Calculated properties

TaTiVO₆ (#102) was studied in r2SCAN (remark: doubtful), where its mean electron mass equals 1.97 electron masses.